Computed values

DFT (PBE) run on Y2Sc3In2N7 (No. 44), Pb(In) (site 1 of 2), 1 out of 4 finished: substitution energy = 1.96 eV
DFT (PBEsol) run on Ge3Si3N8 (No. 146), S(N) (next to 3 Si), 1 out of 16 (remark: doubtful) finished: substitution energy = 3.45 eV
r2SCAN meta-GGA run on C14 ScOs2, Ti(Sc), 1 out of 12 finished: substitution energy = 0.72 eV
PET-OMat-S (machine-learned potential) run on SnSi2Ge3 (P2), Al substituting for Si (site 1 of 3), 1 in 8 finished: substitution energy = -0.05 eV
PBE+D3 run on SnSi2O6 (C2), Sb substituting for Sn, 1 in 4 (remark: doubtful: it includes the strain energy of another functional's geometry) finished: substitution energy = 1.95 eV
PBE+D3 run on zinc-blende GaAs (F-43m), Sb substituting for As, 1 in 16 (remark: doubtful: it includes the strain energy of another functional's geometry) finished: substitution energy = 0.55 eV
PBE+D3(BJ) run on Ga4AlN5 (No. 82), C(N) (next to 4 Ga), 1 out of 15 (remark: doubtful: it includes the strain energy of another functional's geometry) finished: substitution energy = 3.71 eV
MACE-MPA-0 (machine-learned potential) run on Ti2NbN3 (No. 139), Sn(Nb), 1 out of 5 finished: substitution energy = 4.50 eV
AM05 run on HgZn2S2Se (No. 156), P(Se) (next to 4 Hg), 1 out of 6 (remark: doubtful: it includes the strain energy of another functional's geometry) finished: substitution energy = 0.38 eV
DFT-LDA run on SiGe2N4 (P1), In substituting for Ge (site 6 of 8), 1 in 8 (remark: doubtful: it includes the strain energy of another functional's geometry) finished: substitution energy = 3.40 eV
PET-MAD-S 1.6 (machine-learned potential) run on Si2CGe (No. 160), B(C), 1 out of 16 finished: substitution energy = -1.12 eV
DFT (PBEsol) run on SnCd2Se2Te (No. 156), S(Se) (next to 3 Cd and 3 Sn), 1 out of 8 finished: substitution energy = 0.01 eV
DFT (PBEsol) run on In3Al2P4As (No. 8), Zn(In) (site 2 of 3), 1 out of 9 finished: substitution energy = 0.59 eV
MACE-MPA-0 (machine-learned potential) run on D022 NbAl3 (I4/mmm), V substituting for Nb, 1 in 9 finished: substitution energy = 0.82 eV
PET-MAD-S 1.6 (machine-learned potential) run on TaMoS2Te2 (No. 187), I(Te), 1 out of 8 (remark: doubtful: it includes the strain energy of another functional's geometry) finished: substitution energy = -0.19 eV
r2SCAN+D3(BJ) run on WSTe (No. 156), P(Te) (site 1 of 4), 1 out of 12 finished: substitution energy = 0.09 eV
PET-OMat-S+D3(BJ) (machine-learned potential) run on Sn2PtSe6 (No. 164), Ga(Sn), 1 out of 8 finished: substitution energy = 0.18 eV
r2SCAN meta-GGA run on YLuTa2O8 (C2), W substituting for Ta (site 1 of 2), 1 in 4 (remark: doubtful) finished: substitution energy = 3.75 eV
r2SCAN meta-GGA run on Mg2SnS4 (No. 62), Au(Mg) (site 1 of 2), 1 out of 8 (remark: doubtful: it includes the strain energy of another functional's geometry) finished: substitution energy = 4.36 eV
DFT (PBEsol) run on GeSi5 (No. 119), P(Si) (site 1 of 3), 1 out of 25 finished: substitution energy = 0.21 eV
r2SCAN meta-GGA run on PbSn2C3 (No. 156), In(Sn) (site 2 of 2), 1 out of 8 (remark: doubtful: it includes the strain energy of another functional's geometry) finished: substitution energy = 0.83 eV
DFT (PBE) run on hexagonal indium nitride, Cd(In), 1 out of 18 (remark: doubtful: it includes the strain energy of another functional's geometry) finished: substitution energy = 2.01 eV
r2SCAN meta-GGA run on C15 YIr2 (Fd-3m), Cu substituting for Ir, 1 in 16 finished: substitution energy = 0.62 eV
PBE+D3(BJ) run on epsilon-gallium telluride (No. 187), Pb(Ga) (site 1 of 2), 1 out of 16 finished: substitution energy = 1.31 eV
DFT (PBEsol) run on WSiGe (No. 59), Re(W) (next to 6 Ge and 4 Si), 1 out of 8 (remark: doubtful: it includes the strain energy of another functional's geometry) finished: substitution energy = 0.14 eV
PBE+D3(BJ) run on TiSnTe4 (P3m1), Ga substituting for Sn, 1 in 4 finished: substitution energy = -0.10 eV
r2SCAN+D3(BJ) run on palladium thiophosphate (No. 164), As(P), 1 out of 4 finished: substitution energy = 1.15 eV
r2SCAN+D3(BJ) run on GeSi2N4 (No. 74), C(N) (next to 1 Ge and 3 Si), 1 out of 16 finished: substitution energy = 3.96 eV
PET-OMAD-S+D3(BJ) (machine-learned potential) run on CdZnSSe (No. 160), Cl(Se), 1 out of 7 finished: substitution energy = 0.27 eV
DFT (PBE) run on Sc2GaAlO6 (No. 146), Sn(Ga), 1 out of 4 finished: substitution energy = 2.47 eV
MACE-MPA-0 (machine-learned potential) run on wurtzite GaN (P63mc), S substituting for N, under -0.75% of biaxial strain in the (0001) plane, 1 in 18 finished: substitution energy = 1.99 eV
r2SCAN meta-GGA run on AuInTe2 (R3m), As substituting for Te (next to 3 Au and 1 In), 1 in 14 finished: substitution energy = 0.03 eV